compound	case	method	remark	result
a-In–Ga–Zn–O with cation ratio In:Ga:Zn = 3:1:1	Ga atom (bonded to 5 O at 1.84 to 2.13 Å), quenched, defect-free, sample ID 1	r2SCAN with semicore states	such values missed their lab check; a learned potential made the glass	⁷¹Ga quadrupole coupling C_Q (eQV_zz/h) -16.4 MHz
amorphous Ga2O3	Ga atom (bonded to 4 O; 3.95 Å from the defect) at an O vacancy (charge 0; the missing O was bonded to 3 Ga; nearest metals Ga at 1.3 Å, Ga at 1.7 Å, Ga at 2.4 Å, Ga at 3.3 Å and Ga at 3.7 Å)	r2SCAN meta-GGA	such values missed their lab check; a learned potential made the glass	⁷¹Ga quadrupole coupling C_Q (eQV_zz/h) 9.2 MHz; quadrupole asymmetry parameter η 0.53
a-In–Ga–Zn–O with cation ratio In:Ga:Zn = 1:3:2	Ga atom (bonded to 5 O; to 4 O without the defect; 2.54 Å from the defect) at interstitial H (charge +1; as a hydroxyl; nearest metals Ga at 2.5 Å, Zn at 2.7 Å, In at 2.8 Å, Ga at 3.4 Å and Ga at 3.4 Å)	LAK on r2SCAN geometries	such values missed their lab check; a learned potential made the glass	⁷¹Ga quadrupole coupling C_Q (eQV_zz/h) -5.4 MHz
amorphous Ga-Zn-O with Ga:Zn = 1:1	Ga atom (bonded to 4 O; 2.49 Å from the defect) at interstitial H (charge -1; as a hydroxyl; nearest metals Ga at 2.5 Å, Ga at 2.5 Å, Zn at 2.5 Å, Zn at 2.6 Å and Zn at 2.8 Å)	r2SCAN meta-GGA	such values missed their lab check; a learned potential made the glass; metals trap two of the electrons, and in HSE06 such forms are almost never as stable as charge +1	⁷¹Ga quadrupole coupling C_Q (eQV_zz/h) 18.5 MHz; quadrupole asymmetry parameter η 0.46
amorphous InGaZnO4 of low density (5.24 g/cm³)	Ga atom (bonded to 4 O at 1.83 to 1.89 Å), defect-free, quenched sample 8	LAK on r2SCAN geometries	such values missed their lab check; a learned potential made the glass	⁷¹Ga quadrupole coupling C_Q (eQV_zz/h) 15.6 MHz
a-In–Ga–Zn–O with cation ratio In:Ga:Zn = 2:1:1	Ga atom (bonded to 4 O at 1.82 to 1.88 Å), quenched, defect-free, sample ID 3	HSE06 on r2SCAN geometries	such values missed their lab check; a learned potential made the glass	⁷¹Ga quadrupole coupling C_Q (eQV_zz/h) 18.6 MHz
amorphous In-Ga oxide (In:Ga = 1:5)	Ga atom (bonded to 4 O; 3.79 Å from the defect) at an O vacancy (charge 0; the missing O was bonded to 3 Ga; nearest metals Ga at 1.5 Å, Ga at 1.8 Å, Ga at 2.1 Å, Ga at 3.2 Å and Ga at 3.5 Å)	LAK on r2SCAN geometries	such values missed their lab check; a learned potential made the glass; the sign means little, as η is near 1	⁷¹Ga quadrupole coupling C_Q (eQV_zz/h) 7.5 MHz
a-In–Ga–Zn–O with cation ratio In:Ga:Zn = 2:1:3	Ga atom (bonded to 5 O at 1.84 to 2.07 Å), quenched, defect-free, sample ID 1	r2SCAN meta-GGA	such values missed their lab check; a learned potential made the glass	⁷¹Ga quadrupole coupling C_Q (eQV_zz/h) -13.9 MHz; quadrupole asymmetry parameter η 0.38